First-principles data

## ZnGeTeO6 in P312
DFT-HSE06 results
electron band mass: 0.29 m0